DFT results

crystal, space group, case, functional, result, lab value
FeCsOSe, #46, -, hybrid DFT (HSE06), atomic volume 25 Å3/atom, -
FeTe, #119, -, DFT (r2SCAN), crystal density 5.42 g/cc; E_coh per atom 3.42 eV per atom, "FeTe (P4/nmm): cohesive energy 650 kJ/mol (heats of formation); FeTe (tetragonal, P4/nmm): density 6.8 g/cm³ (298 K)"
Ba2MnTeO6, Fm-3m, -, DFT (r2SCAN), magnetization μ_0M (r2SCAN) 0.00 T, -
TlSe-type InTlS2, #140, "gap: HSE06, wavelength: 589, thickness: 500", "PBE with spin-orbit coupling, by independent particles and with the shift to HSE06's gap, at long wavelengths", zero-frequency IPA refractive index n(0) including spin–orbit interaction 2.78; Δn(ω→0) (IPA+SOC) 0.135, -
hexagonal La2O3, P-3m1, -, DFT (PBEsol), net spin moment 0.0 μ_B/atom, -
ZrNiH, Cmcm, -, DFT (r2SCAN), crystal density 7.31 g/cc; energy relative to the most stable decomposition products 82 meV atom⁻¹; E_coh per atom 4.68 eV per atom; DOS(EF) 0.46 per eV per atom, -
sperrylite (PtAs2), -, -, DFT (r2SCAN), net spin moment 0.0 μ_B/atom, -
AgNaSe, #186, -, DFT (r2SCAN), net spin moment 0.0 μ_B/atom, -
AlBO3, #33, -, DFT (r2SCAN), crystal density 3.70 g/cc; E_coh per atom 6.57 eV per atom, -
BAsO3, Pbcm, -, r²SCAN+rVV10, theoretical band gap 3.6 eV, -
ZrPbS2, #194, no spin, DFT (r2SCAN), ΔEf -1.3 eV per atom, -
CrNiCu2O4, #10, -, r²SCAN+U, bulk elastic modulus 162 GPa, -